When BaPbHfZrO₆ (#8) is calculated with SevenNet-l3i5 (machine-learned potential) (remark: doubtful: the cell and its end members may not have kept one structure), the excess enthalpy over a mechanical mixture of Imm2 BaPbHf₂O₆ and Imm2 BaPbZr₂O₆ is -0.382 meV/atom.